DFT results

According to r2SCAN, Ga2AlInO6 (space group R3) has a ρ of 6.231 g/cm³, a nearest-neighbor distance averaged over all atoms of 1.930 Å, a lattice parameter along the a axis of 5.061 Å, a length of lattice vector c of 13.59 Å, a mean Al–neighbor distance (6 nearest neighbors) of 1.929 Å and a mean In–neighbor distance (6 nearest neighbors) of 2.180 Å. At the PBEsol level, Fe6AlInC2 (space group Fm-3m) shows a ρ of 7.820 g/cm³, a nearest-neighbor distance averaged over all atoms of 2.036 Å, a lattice parameter along the a axis of 7.521 Å and a mean In–neighbor distance (12 nearest neighbors) of 2.659 Å. At the PBE level, AlGa2P3O12 (space group C2) shows a ρ of 3.055 g/cm³, a nearest-neighbor distance averaged over all atoms of 1.588 Å, a lattice parameter along the a axis of 8.717 Å, a lattice parameter b of 5.023 Å, a length of lattice vector c of 11.21 Å and a cell angle beta (conventional cell) of 90.65 degrees. According to PBE, LuAl3O6 (space group Cm) has a ρ of 5.296 g/cm³, a nearest-neighbor distance averaged over all atoms of 1.835 Å, a lattice parameter along the a axis of 12.40 Å, a lattice parameter b of 3.103 Å, a length of lattice vector c of 5.874 Å and a cell angle beta (conventional cell) of 102.5 degrees. According to r2SCAN, Cs3SnPb2I9 (space group P-3m1) has a ρ of 4.594 g/cm³, a nearest-neighbor distance averaged over all atoms of 3.397 Å, a lattice parameter along the a axis of 8.908 Å, a length of lattice vector c of 10.91 Å, a mean Sn–neighbor distance (6 nearest neighbors) of 3.111 Å and a mean Pb–neighbor distance (6 nearest neighbors) of 3.169 Å. At the PBEsol level, Zr4CuAuSe8 (space group F-43m) shows a ρ of 6.401 g/cm³, a nearest-neighbor distance averaged over all atoms of 2.507 Å, a lattice parameter along the a axis of 10.93 Å, a mean Cu–neighbor distance (4 nearest neighbors) of 2.375 Å and a mean Au–neighbor distance (4 nearest neighbors) of 2.495 Å. According to PBE+D3(BJ), Ti3SnSi4S16 (space group I-4m2) has a ρ of 2.817 g/cm³, a nearest-neighbor distance averaged over all atoms of 2.223 Å, a lattice parameter along the a axis of 6.906 Å, a length of lattice vector c of 21.94 Å, a mean Sn–neighbor distance (4 nearest neighbors) of 2.408 Å and a mean Ti–neighbor distance (4 nearest neighbors) of 2.258 Å. According to PBEsol, A15 Nb3Pb has a ρ of 10.82 g/cm³, a nearest-neighbor distance averaged over all atoms of 2.730 Å, a lattice parameter along the a axis of 5.303 Å and a mean Pb–neighbor distance (12 nearest neighbors) of 2.965 Å. When Nb3Pb (Pm-3n) is measured, a = 5.27 Å (Cr3Si type). At the PBE level, Sn3GeO8 (space group I-42m) shows a ρ of 6.814 g/cm³, a nearest-neighbor distance averaged over all atoms of 1.952 Å, a lattice parameter along the a axis of 4.998 Å, a length of lattice vector c of 10.86 Å and a mean Sn–neighbor distance (4 nearest neighbors) of 2.082 Å. According to r2SCAN, TaMo2N3 (space group R32) has a ρ of 11.08 g/cm³, a nearest-neighbor distance averaged over all atoms of 2.192 Å, a lattice parameter along the a axis of 5.021 Å, a length of lattice vector c of 8.544 Å, a mean Mo–neighbor distance (6 nearest neighbors) of 2.201 Å and a mean Ta–neighbor distance (6 nearest neighbors) of 2.190 Å. According to r2SCAN, CaMgMn3O8 (space group Cm) has a ρ of 4.223 g/cm³, a nearest-neighbor distance averaged over all atoms of 1.917 Å, a lattice parameter along the a axis of 10.52 Å, a lattice parameter b of 5.781 Å, a length of lattice vector c of 4.888 Å and a cell angle beta (conventional cell) of 109.1 degrees. At the PBE level, Cr2TaNbO8 (space group C222) shows a ρ of 5.715 g/cm³, a nearest-neighbor distance averaged over all atoms of 1.991 Å, a lattice parameter along the a axis of 5.542 Å, a lattice parameter b of 9.571 Å, a length of lattice vector c of 5.542 Å and a mean Nb–neighbor distance (6 nearest neighbors) of 1.991 Å.